DFT results

With GGA-PBE, we obtain for Ir2ZnC2 in I4/mmm (on the lattice of Ir2ZnB2) a mean distance to the nearest neighbour of 2.172 Å and a mean distance from the C site to its 8 nearest neighbours of 2.065 Å. With GGA-PBE, we obtain for AgAlSSe in R3m (remark: doubtful) an elastic constant C44 of 11.65 GPa, a Poisson's ratio (Hill average) of 0.371, a longitudinal speed of sound in a polycrystal of 3.934 km/s, a transverse speed of sound in a polycrystal of 1.782 km/s and an elastic Debye temperature of 206.9 K. With GGA-PBE, we obtain for ordered WGe0.2Si1.8 in Fmm2 (-2% biaxial strain in the (001) plane) a density of states within about 0.4 eV of the Fermi level of 0.157 states/eV per atom, an energy relative to the unstrained cell of 18.07 meV/atom and a mean in-plane stress, positive in tension of -10.57 GPa. With r²SCAN, we obtain for TiVO4 in I41md (remark: doubtful: it includes the strain energy of another functional's geometry) a formation energy of -3.0 eV/atom. Calculations on ordered In0.5Ga0.5P in P3m1 (+1.2% biaxial strain in the (0001) plane) with GGA-PBEsol yield a strain normal to the (0001) plane of -0.548 %. With SevenNet-0 (machine-learned potential), we obtain for Y3AlN4 in R-3m a formation energy of -1.5 eV/atom. With optB88-vdW, we obtain for orthorhombic YBa2Cu3O7 (+3% uniaxial strain along [100], other dimensions held) (remark: doubtful) a density of states within about 0.4 eV of the Fermi level of 0.329 states/eV per atom. With GLLB-SC, we obtain for Ca2TiSnO6 in P4/mmm (remark: doubtful) a hole mass (harmonic mean over directions) of 1.403 m_e.